Measurements on Fe3Ga (Fm-3m) find an ordered moment of 2.18 μB (for Fe, 298 K, site D). Calculations on L12 Fe3Ga (Pm-3m) with PBEsol yield an elastic stiffness constant C44 of 135.0 GPa, a maximum atom-resolved spin moment of 2.298 Bohr magnetons and a ν (Hill average) of 0.345.
Calculations on ZnAu4Ge (010) (No. 70) (4.5 Å thick film) with HSEsol yield a work function Φ of 4.96 eV.
Calculations on Ge_As (site 4 of 4) in AlGa7P4As4 (No. 156) (6.25% Ge substitution) with LDA yield a computed widest band gap in the vicinity of the Fermi level of 0.509 eV and a computed E_gap (HOMO-LUMO) of 0.000 eV.
With HSE06, we obtain for the (11-20) surface of La3GeS2 (P-3m1) (10.6 Å film) a work function Φ of 2.79 eV.
Calculations on HgCd4Te5 (010) (No. 8) (9.2 Å thick film) with HSE06 yield an E_vac − E_VBM of 5.69 eV.
With PBEsol, we obtain for Al_Mg (site 1 of 2) in LaMg2 (No. 194) (1 out of 24) an average DOS within approximately ±0.4 eV of the Fermi level of 1.068 states/eV per atom.
Calculations on GaNb4C2P (No. 187) with PBEsol yield a K0 of 208 GPa.
With PBEsol, we obtain for Co4BC (No. 43) (remark: doubtful: the cell and its end members may not have kept one structure) an E_mix (ref. Co2C and Co2B, both Pnnm) of 29.19 meV atom⁻¹.
Calculations on a (100)-cut slab of PtIr2Fe (ca. 8 Å thick, outermost iron exchanged for cobalt) with HSE06 yield an average DOS within approximately ±0.2 eV of the Fermi level of 0.494 states/eV per atom, an electron spin polarization in an energy window around EF of -3.05 % and a maximum atom-resolved spin moment of 3.637 Bohr magnetons.
With PBEsol, we obtain for Bi_Te (site 2 of 2) in Al2CaTe4 (No. 66) (1 out of 16) a ΔE_sub of 1.93 eV.
Calculations on V_Au⁰ in In2AuBaGe (No. 107) (relative to the pure elements, supercell of 25 atoms) with r2SCAN yield a defect formation energy of 1.48 eV.
Calculations on TiCdNa2O4 (100) (No. 82) (5.1 Å thick film) with HSE06 yield an E_vac − E_VBM of 5.88 eV.
With PBEsol, we obtain for AgHfSc (110) (No. 62) (8.5 Å thick film) a surface formation energy of 1.71 J m-2.
Calculations on Au16Fe2Ti9 (No. 139) (dopants on nearby sites) with OFR2 (remark: doubtful: it includes the strain energy of another functional's geometry) yield a pair association energy (negative favors association) of 0.074 eV.
With HSE06, we obtain for a neutral Al vacancy in Zr2AuAl3 (R-3m) (48-atom cell) an average DOS within approximately ±0.4 eV of the Fermi level of 0.571 states/eV per atom.
With PET-OMat-S (machine-learned potential), we obtain for Sc2SeS (No. 160) (remark: without LO-TO splitting) a highest Γ-point phonon frequency of 337 cm-1.
Calculations on BiNiO4 (110) (No. 109) (7.1 Å thick film) with WC yield a total magnetic moment per atom of 0.15 μB per atom.
Calculations on Ca_Mg (4-fold site) in Ag4YMg6 (No. 187) (1 out of 18) with GAM yield an average DOS within approximately ±0.4 eV of the Fermi level of 0.467 states/eV per atom.
With r²SCAN+SOC, we obtain for Sn_Al in AlAu (No. 162) (1 out of 18) an average DOS within approximately ±0.4 eV of the Fermi level of 0.195 states/eV per atom.
Calculations on an ultrathin sheet of CeH2P2O6 (No. 164) (1 ML) with MACE-MPA-0+D3(BJ) (machine-learned potential) yield a cleavage energy Ecl of 0.33 J m-2.
Calculations on P_S in Zr3SSe4Te (No. 156) (1 out of 4) with PET-OMAD-S (machine-learned potential) (remark: doubtful: it includes the strain energy of another functional's geometry) yield a ΔE_sub of 1.80 eV.
With PBEsol, we obtain for a neutral N vacancy in Sc2TiZnN (P4/mmm) (30-atom cell, from the pure elements) a defect formation energy of 5.03 eV.
In experiments on VB2 (P6/mmm), the work function is 3.88 eV. Calculations on the (10-11) surface of AlB2-type VB2 (P6/mmm) (3.9 Å film) with mBEEF yield a work function Φ of 4.92 eV.
Calculations on a neutral Zr vacancy (next to 3 C and 3 N) in HfZrCN (P3m1) (32-atom cell) with r2SCAN yield an average outward displacement of the defect's nearest neighbors of 0.101 Å and a maximum host-atom displacement of 0.112 Å.
With r²SCAN+rVV10, we obtain for a neutral Zn-on-Bi antisite (site 1 of 2) in ZnBi2MnO6 (R3) (30-atom cell) a computed E_gap (HOMO-LUMO) of 0.317 eV.
With PBEsol, we obtain for BiCaSe2Br (No. 12) an electron band mass of 0.27 m₀.
Calculations on Ir2Nb2Mg (No. 127) with HISS yield an average DOS within approximately ±0.4 eV of the Fermi level of 0.385 states/eV per atom.
With WC, we obtain for BiMgRb (100) (No. 129) (7.4 Å thick film) an E_vac − E_VBM of 3.42 eV.
Calculations on IrNaK2H6 (No. 225) with r²SCAN+SOC yield an electron band mass of 0.50 m₀.
Calculations on an ultrathin sheet of Sn2SSe (No. 26) (3L) with r²SCAN+rVV10 yield a cleavage energy Ecl of 0.51 J m-2.
Calculations on Al4AsP3 (No. 221) with GFN1-xTB (tight binding) yield a K0 of 90 GPa.
Calculations on ZnNiTi4 (101) (No. 123) (11.4 Å thick film) with r²SCAN+rVV10 (remark: doubtful: it includes the strain energy of another functional's geometry) yield a surface formation energy of 2.49 J m-2.